[optB88-vdW//rev-vdW-DF2] AlI3/IrAl(110) with mixed Al/Ir termination (remark: the same calculation in rev-vdW-DF2 missed its lab check on binding energies): harmonic Gibbs free energy of adsorption at 10 Pa and 200 °C = -1.82 eV, harmonic Gibbs free energy of adsorption at 10 Pa and 300 °C = -1.55 eV, harmonic Gibbs free energy of adsorption at 10 Pa and 400 °C = -1.28 eV